polar orthorhombic ZrO2, germanium substitutional on zirconium (GeZr), chemical potentials referenced to the elemental phases; r2SCAN with HSE06 band edges (remark: not checked against measurements); formation energy with Fermi level in mid gap 6.95 eV; most stable charge with Fermi level in mid gap 0.00 e
2H-WS2, hafnium substitutional on tungsten (HfW), chemical potentials referenced to the elemental phases; HSE06 (remark: a hybrid suits this metal reservoir poorly; not checked against measurements); formation energy with Fermi level in mid gap -1.32 eV; most stable charge with Fermi level in mid gap -2 e; formation energy with Fermi level at valence band top (charge 0) -0.73 eV; formation energy with Fermi level at valence band top (charge -1) -0.51 eV; formation energy with Fermi level at valence band top (charge -2) 0.27 eV
HfZrO4 (P-1), lanthanum substitutional on hafnium (LaHf), ordered alloy, chemical potentials referenced to the elemental phases; r2SCAN with HSE06 band edges (remark: not checked against measurements); formation energy with Fermi level in mid gap 2.40 eV; most stable charge with Fermi level in mid gap -1 e
zincblende BN, oxygen substitutional on nitrogen (ON), chemical potentials referenced to the elemental phases; r2SCAN with HSE06 band edges (remark: not checked against measurements); formation energy with Fermi level in mid gap -0.25 eV; most stable charge with Fermi level in mid gap 1 e
rhombohedral Bi2Te3 (R-3m), interstitial Cl, with the pure elements as reservoirs; HSE06 (remark: a lower state may be missing; not checked against measurements); formation energy with Fermi level in mid gap 0.73 eV; most stable charge with Fermi level in mid gap -1 e; formation energy with Fermi level at valence band top (charge +1) 0.39 eV; formation energy with Fermi level at valence band top (charge -1) 1.15 eV
ZnInGaO4 (R3m), interstitial B, with the pure elements as reservoirs; HSE06 (remark: a lower state may be missing; not checked against measurements); formation energy with Fermi level in mid gap -3.22 eV; most stable charge with Fermi level in mid gap 3 e; formation energy with Fermi level at valence band top (charge +3) -7.78 eV
alpha-SnO, zirconium substitutional on tin (ZrSn), chemical potentials referenced to the elemental phases; r2SCAN+rVV10 with HSE06 band edges (remark: an unsure finite-size correction; not checked against measurements); formation energy with Fermi level in mid gap -2.52 eV; most stable charge with Fermi level in mid gap 1 e
hexagonal CdS, interstitial sodium (Na_i), chemical potentials referenced to the elemental phases; rev-vdW-DF2 with HSE06 band edges (remark: a lower state may be missing; not checked against measurements); formation energy with Fermi level in mid gap -1.18 eV; most stable charge with Fermi level in mid gap 1 e
cubic SrTiO3 (Pm-3m), Ta on Ti's site, with the pure elements as reservoirs; rev-vdW-DF2 with HSE06 band edges (remark: not checked against measurements); formation energy with Fermi level in mid gap -0.59 eV; most stable charge with Fermi level in mid gap 1 e
rutile SnO2, sodium substitutional on tin (NaSn), chemical potentials referenced to the elemental phases; r2SCAN with HSE06 band edges (remark: not checked against measurements); formation energy with Fermi level in mid gap 7.65 eV; most stable charge with Fermi level in mid gap -1 e
Pb2ZrTiO6 (R3m), hafnium substitutional on titanium (HfTi), chemical potentials referenced to the elemental phases; HSE06 (remark: a hybrid suits this metal reservoir poorly; not checked against measurements); formation energy with Fermi level in mid gap -1.09 eV; most stable charge with Fermi level in mid gap 0.00 e; formation energy with Fermi level at valence band top (charge 0) -1.09 eV
wurtzite GaN (P63mc), P on Ga's site, with the pure elements as reservoirs; r2SCAN with HSE06 band edges (remark: not checked against measurements); formation energy with Fermi level in mid gap 0.26 eV; most stable charge with Fermi level in mid gap 2 e
GeSi3 (P-4m2), gold substitutional on germanium (AuGe), ordered alloy, chemical potentials referenced to the elemental phases; HSE06 (remark: not checked against measurements); formation energy with Fermi level in mid gap 1.87 eV; most stable charge with Fermi level in mid gap 0.00 e; formation energy with Fermi level at valence band top (charge +1) 1.59 eV; formation energy with Fermi level at valence band top (charge 0) 1.87 eV; formation energy with Fermi level at valence band top (charge -1) 2.41 eV
ζ-Nb2O5, tin substitutional on niobium (SnNb), chemical potentials referenced to the elemental phases; rev-vdW-DF2 with HSE06 band edges (remark: not checked against measurements); formation energy with Fermi level in mid gap 4.96 eV; most stable charge with Fermi level in mid gap -1 e
tetragonal perovskite PbTiO3, yttrium substitutional on lead (YPb), chemical potentials referenced to the elemental phases; rev-vdW-DF2 with HSE06 band edges (remark: not checked against measurements); formation energy with Fermi level in mid gap -5.73 eV; most stable charge with Fermi level in mid gap 1 e
InAl7N8 (Cm), arsenic substitutional on aluminum (AsAl), chemically ordered alloy, 2a site, 4 N neighbors, mean bond length 1.91 Å, elemental reservoirs; rev-vdW-DF2 with HSE06 band edges (remark: not checked against measurements); formation energy with Fermi level in mid gap 5.02 eV; most stable charge with Fermi level in mid gap 2 e
3C-SiC, silver substitutional on silicon (AgSi), chemical potentials referenced to the elemental phases; HSE06 (remark: not checked against measurements); formation energy with Fermi level in mid gap 7.17 eV; most stable charge with Fermi level in mid gap 0.00 e; formation energy with Fermi level at valence band top (charge +1) 6.78 eV; formation energy with Fermi level at valence band top (charge 0) 7.17 eV; formation energy with Fermi level at valence band top (charge -1) 8.75 eV; formation energy with Fermi level at valence band top (charge -2) 10.84 eV
β-Si3N4, rhodium substitutional on silicon (RhSi), chemical potentials referenced to the elemental phases; HSE06 (remark: a hybrid suits this metal reservoir poorly; not checked against measurements); formation energy with Fermi level in mid gap 6.59 eV; most stable charge with Fermi level in mid gap -1 e; formation energy with Fermi level at valence band top (charge +1) 6.22 eV; formation energy with Fermi level at valence band top (charge 0) 7.34 eV; formation energy with Fermi level at valence band top (charge -1) 9.48 eV; formation energy with Fermi level at valence band top (charge -2) 12.79 eV
ferroelectric LiTaO3 (R3c), Ge on Li's site, with the pure elements as reservoirs; r2SCAN with HSE06 band edges (remark: not checked against measurements); formation energy with Fermi level in mid gap 1.05 eV; most stable charge with Fermi level in mid gap 3 e
CuAu-ordered GaAlAs2 (P-4m2), chlorine substitutional on arsenic (ClAs), ordered alloy, chemical potentials referenced to the elemental phases; HSE06 (remark: not checked against measurements); formation energy with Fermi level in mid gap 0.94 eV; most stable charge with Fermi level in mid gap 2 e; formation energy with Fermi level at valence band top (charge +2) -0.91 eV; formation energy with Fermi level at valence band top (charge 0) 1.62 eV
cubic Y2O3 (Ia-3), B on Y's site, on the 8a site with 6 O neighbours at a mean 2.28 Å, with the pure elements as reservoirs; rev-vdW-DF2 with HSE06 band edges (remark: not checked against measurements); formation energy with Fermi level in mid gap 5.38 eV; most stable charge with Fermi level in mid gap 0.00 e
cadmoselite (CdSe), interstitial hydrogen (H_i), chemical potentials referenced to the elemental phases; HSE06 (remark: not checked against measurements); formation energy with Fermi level in mid gap 0.64 eV; most stable charge with Fermi level in mid gap 1 e; formation energy with Fermi level at valence band top (charge +1) -0.15 eV
α-GeTe (R3m), interstitial Ru, with the pure elements as reservoirs; rev-vdW-DF2 with HSE06 band edges (remark: a lower state may be missing; not checked against measurements); formation energy with Fermi level in mid gap 1.42 eV; most stable charge with Fermi level in mid gap -2 e
zincblende InAs (F-43m), scandium substitutional on indium (ScIn), chemical potentials referenced to the elemental phases; rev-vdW-DF2 with HSE06 band edges (remark: not checked against measurements); formation energy with Fermi level in mid gap -1.15 eV; most stable charge with Fermi level in mid gap 0.00 e